{"compound": "α-Al2O3", "space_group": "R-3c", "system": "C on Al's site, charge -1, C3 symmetry, local vibrational mode: the only one found about its light atoms", "method": "DFT-r2SCAN", "remark": "its lab check passed, but had no case like this; further local modes may be missing", "harmonic wavenumber [cm-1]": 976, "harmonic wavenumber (¹³C in place of ¹²C at the defect's C) [cm-1]": 948}
{"compound": "zinc-blende GeSi", "system": "Sb-for-Ge substitution, modeled as ordered, q = +1 defects at 1E20/cm³, no phonon scattering by electrons or holes", "method": "PBEsol (partly with r2SCAN force constants) + T-matrix and Boltzmann transport", "remark": "the same calculation in r2SCAN missed its lab check on dopants that give free carriers; the real, disordered material conducts heat much less well", "lattice thermal conductivity at 300 K (free paths limited by boundaries to 20 nm) [W/(m K)]": 8.37, "lattice thermal conductivity at 300 K (free paths limited by boundaries to 100 nm) [W/(m K)]": 19.0, "lattice thermal conductivity at 300 K (free paths limited by boundaries to 1000 nm) [W/(m K)]": 37.8}
{"compound": "a-InGaZnO4", "system": "Ga atom (bonded to 5 O; 3.94 Å from the defect) at an O vacancy holding one H (charge +1; as H on metal; the missing O was bonded to 2 In and 1 Ga; nearest metals Ga at 1.9 Å, In at 2.1 Å, In at 2.7 Å, In at 3.5 Å and In at 3.6 Å)", "method": "DFT-r2SCAN", "remark": "such values missed their lab check; a learned potential made the glass", "quadrupole coupling C_Q of ⁷¹Ga [MHz]": -13.5, "field-gradient asymmetry η": 0.79}
{"compound": "N on O's site in amorphous In-Ga-Zn oxide (In:Ga:Zn = 2:1:3)", "system": "at an O site originally bonded to Ga at 1.87 Å, Zn at 1.97 Å, Zn at 2.02 Å, Zn at 2.20 Å", "method": "HISS", "remark": "a learned potential made the glass; not checked against measurements, and a related check on crystals missed; a single hole may be bound too weakly; one site in one model", "effective correlation energy U [eV]": 0.07}
{"compound": "reaction Ga(CF3)2(g) + e⁻ → Ga(CF3)⁺(g) + CF3⁻(g) + e⁻", "method": "PBE0-D3(BJ)//ωB97X-D3(BJ)", "remark": "not checked against measurements", "thermochemical threshold energy at 0 K [eV]": 7.97}
{"compound": "gas-phase dissociative electron attachment e⁻ + Si(iBu)F3 → SiF3 + iBu⁻", "method": "ωB97M-V//ωB97X-D3(BJ)", "remark": "not checked against measurements", "thermochemical threshold energy at 0 K [eV]": 4.23}
{"compound": "bare Mo(110) slab", "system": "surface Mo atom (bonded to H and 10 Mo; 0.1 Å above the adsorbate-free surface's top heavy atom) beside intact adsorbed acetylacetone (enol), θ = 0.89 nm⁻²", "method": "r2SCAN ΔSCF on r2SCAN+rVV10 geometries", "remark": "its lab check passed, but had no case like this", "core-level Mo 3d5/2 binding energy (from the Fermi level, calibrated to one measured line) [eV]": 227.77, "core-level Mo 3d5/2 binding-energy shift (relative to the substrate's own line) [eV]": -0.12, "initial-state part of the Mo 3d5/2 shift (relative to the substrate's own line) [eV]": 0.01, "final-state (screening) part of the Mo 3d5/2 shift (relative to the substrate's own line) [eV]": -0.13}
{"compound": "HBr adsorbate on hexagonal La2O3(0001) bearing 10.0 OH per nm² from hydroxylation", "system": "coverage 0.83 × 10¹⁴ cm⁻², molecular state", "method": "RPBE-D3//r2SCAN+rVV10", "remark": "not checked against measurements; one of several forms of this termination; the surface is metastable, as it has a lower form; at best metastable, as a reacted form is lower in r2SCAN+rVV10", "adsorption energy (negative if bound) [eV]": -0.25}
{"compound": "AlN (amorphous)", "system": "reaction Al-N + H2 → Al-H + H-N of one molecule with one Al-N bond, one representative scissile bond (1.97 Å), attacked Al centre bound to 4 N, leaving-group N bound to 4 Al at 89°, 107° and 112° to the scissile bond", "method": "r2SCAN+rVV10", "remark": "not checked against measurements; a learned potential made the glass; the search is unsure in glasses with a metal", "energy of the molecule beside the bond before it reacts (relative to the free gas and the empty glass) [eV]": 1.28}
{"compound": "surface reaction CH2C* → CHC* + H* on the Ni-terminated δ-Ni2Si(100) surface (axes b < a < c)", "method": "optB88-vdW//rev-vdW-DF2", "remark": "not checked against measurements", "reaction energy (each species adsorbed separately) [eV]": 0.60}
{"compound": "coincidence interface of Si-terminated NiSi2(111) with Ta-terminated WC-type TaN(0001)", "system": "domain-matched at 7:12 surface unit cells, 10.9° twist, TaN carrying strains of -1% and -1%", "method": "DFT-r2SCAN", "remark": "this method missed its lab check; an idealized interface", "work of adhesion [J/m²]": 3.55, "work of separation (each face keeping its interfacial atoms) [J/m²]": 3.55}
{"compound": "rocksalt MgO with 2 Mg replaced by Be in a supercell of 16 formula units", "system": "lowest arrangement found, stress-free, space group Cc, pseudocubic axes a ≤ b ≤ c", "method": "DFT-PBEsol", "remark": "the same calculation in r2SCAN+rVV10 missed its lab check", "soft-mode frequency along a [cm-1]": 388, "soft-mode frequency along b [cm-1]": 347, "soft-mode frequency along c [cm-1]": 350, "soft-mode share of the ionic permittivity along a": 0.37, "soft-mode share of the ionic permittivity along b": 0.12, "soft-mode share of the ionic permittivity along c": 0.12}
{"compound": "H⁺ fragment ion production via e⁻ + WH2Cl4 → WHCl4 + H⁺ + 2e⁻ in the gas phase", "method": "r2SCAN-D4//ωB97X-D3(BJ)", "remark": "not checked against measurements", "thermochemical threshold energy at 0 K [eV]": 15.65}
{"compound": "gaseous SiClBr3", "system": "name: tribromochlorosilane", "method": "r2SCAN-D4//ωB97X-D3(BJ)", "adiabatic ionization energy [eV]": 10.17}
{"compound": "bare Ir(111)", "system": "Cl atom (bonded to 3 Ir of the surface; one of 2 alike) of reacted Cl2 (split into 2 × Cl (on Ir)), coverage 0.98 per nm²", "method": "r2SCAN on r2SCAN+rVV10 geometries", "remark": "other products may be lower", "Bader charge of Cl (ground state) [e]": -0.36, "Bader charge of Cl (with the core hole, counting its charge) [e]": 0.01, "adsorbate's gain of Bader electrons with the core hole (which overstates the charge transfer)": 0.65}
{"compound": "wurtzite Ga0.75Sc0.25N doped with 4.17% Gd on the cation sites", "system": "fully relaxed, single Ga34Sc12Gd2N48 SQS, single domain", "method": "DFT-PBEsol", "remark": "not checked against measurements", "piezoelectric constant e33 [C/m²]": 1.65, "piezoelectric constant e31 [C/m²]": -0.52, "piezoelectric constant e15 [C/m²]": -0.28, "piezoelectric constant e31,f of a clamped film [C/m²]": -1.34}
{"compound": "Hf0.5Zr0.5O2:Sr (Pca2₁, 3.12% cation-site substitution, 1.56% of O sites vacant for charge balance)", "system": "film orientation (001), -3% biaxial strain, Zr16Hf15SrO63 simulation cell, one quasi-random structure", "method": "r2SCAN+rVV10", "remark": "not checked against measurements", "mean static permittivity (at fixed strain)": 21.3, "static permittivity normal to the film (at fixed strain)": 24.3, "mean optical permittivity": 4.87, "static permittivity along the long axis a (at fixed strain)": 18.3, "static permittivity along b (at fixed strain)": 21.2, "static permittivity along the polar axis c (at fixed strain)": 24.3}
{"compound": "ion-pair production in the gas phase (e + LuH2 → LuH⁺ + H⁻ + e)", "method": "ωB97M-V//ωB97X-D3(BJ)", "remark": "not checked against measurements", "thermochemical threshold energy at 0 K [eV]": 8.25}
{"compound": "wurtzite BeO", "space_group": "P63mc", "system": "interstitial Ni", "method": "G₀W₀@r2SCAN + r2SCAN relaxation energies", "remark": "a lower state may be missing; less sure for a partly filled d or f shell; the host's gap may be too narrow; not converged with the cell's size; not checked against measurements", "transition level above valence band (+1/0) [eV]": 6.03}
{"compound": "the gas-phase reaction SbH2(NEtMe) → SbH2 + NEtMe", "method": "a collision-limit estimate on ωB97M(2)//PBE0-D3(BJ)", "remark": "not checked against measurements", "log10 of an upper bound on the high-pressure rate constant in s⁻¹ (200 °C)": -4.2, "log10 of an upper bound on the high-pressure rate constant in s⁻¹ (300 °C)": -0.2, "log10 of an upper bound on the high-pressure rate constant in s⁻¹ (400 °C)": 2.6}
{"compound": "amorphous In-Ga-Zn oxide (In:Ga:Zn = 3:1:2)", "system": "In atom (with a share of the trapped electrons; neighbours O at 2.08, 2.09, 2.14 and 2.14 Å; H at 1.98 Å; nearest metal Zn at 3.11 Å; 1.98 Å from the defect) at an O vacancy holding one H (charge -1; as H on metal; the missing O was bonded to 3 In and 1 Zn; nearest metals In at 1.7 Å, In at 2.1 Å, In at 2.5 Å, In at 2.7 Å and Zn at 3.7 Å)", "method": "HSE06 ΔSCF on r2SCAN geometries", "remark": "not checked against measurements; a learned potential made the glass; it may ionize in a larger cell; metals trap two of the electrons, and in HSE06 such forms are almost never as stable as charge +1; without the cell's charged background, about 0.2 eV higher per unit of positive charge", "core-level In 3d binding-energy shift (relative to its element's mean in the defect-free film) [eV]": -0.46}
{"compound": "diamond (C)", "system": "O at a substitutional site, net charge +2 e", "method": "DFT-HSE06", "remark": "from a small supercell, whose images affect the defect strongly", "on-site force constant of O (in any direction) [eV/Å²]": 19.2}
{"compound": "Ru", "space_group": "P63/mmc", "system": "dissolved Co", "method": "DFT-r2SCAN", "remark": "this method missed its lab check on differences between solutes", "equilibrium activation energy of diffusion by vacancies, from its most stable site [eV]": 4.71}
{"compound": "the gas-phase addition RuOF4 + H2 → RuH(OH)F4", "method": "ωB97M-V//ωB97X-D3(BJ)", "remark": "not checked against measurements; spin-contaminated", "activation enthalpy at 298 K (from separated reactants, singlet path) [kJ/mol]": 211.2}